LaTaON2 (P1) was studied in DFT (r2SCAN), where its density of states effective mass for electrons equals 0.53 m₀, its effective DOS N$_{c}$ (T = 300 K) equals 9.7e+18 cm⁻³, its energy distance from the lowest conduction band to the next equals 0.10 eV, its hole effective mass equals 2.5 m₀, its m$_{h}$* (DOS) equals 3.7 m₀ and its valence-band effective DOS at 300 K equals 1.8e+20 cm⁻³. Within r2SCAN+U, VZr$_{2}$Ba$_{3}$O$_{9}$ (C2/m, No. 12) is found to have a density of states effective mass for electrons of 4.4 m₀, an effective DOS N$_{c}$ (T = 300 K) of 2.3e+20 cm⁻³, a gap to the next-higher conduction band in the same spin channel of 0.00 eV, a hole effective mass of 5.0 m₀, a m$_{h}$* (DOS) of 5.2 m₀ and a valence-band effective DOS at 300 K of 3e+20 cm⁻³.